DFT results

Crystal; Case; Method; Remark; Transition level above valence band of bixbyite In2O3 (+2/+1) [eV]
near-interface V_O, a-Al2O3 on bixbyite In2O3(001); 5.2 Å deep in the a-Al2O3 layer measured from interface 1, bonded to 3 Al; HISS; "one site in one model; the defect moves or rebonds away from this site; a nearby site is lower; a lower state of another sort isn't counted; not converged with the cell's size; a lower structure may be missing; the same calculation in HSE06 missed its lab check"; 2.90